First-principles data

compound	system	functional	remark	result
Si(111) with every top Si atom bearing a single F	etch step (*Si)SiF3 + H(g) → *Si• + SiHF3(g) (H• breaking the last Si-Si back bond; once the site has reacted with 2 F2), 1.15 nm² surface cell	HSE06-D3(BJ)//r2SCAN+rVV10 with a ωB97M-V cluster correction	not checked against measurements; an adsorbed atom starts beneath the surface	adsorption energy before reaction (negative if bound) 0.04 eV; reaction energy (from the separated reactants to the separated products) -2.18 eV
amorphous SiO2 with 4.1 OH per nm²	reaction O-H* + SiMe3Cl → O-SiMe2Cl* + CH4 (first ligand exchange), 1.45 nm² cell	rev-vdW-DF2//r2SCAN+rVV10	not checked against measurements; one patch of a glass that a learned potential made	adsorption energy before reaction (negative if bound) -0.82 eV; reaction energy (from the separated reactants to the separated products) -1.64 eV; reaction energy (from the separated reactants to the adsorbed products, before desorption) -1.81 eV; desorption energy of the gaseous product 0.17 eV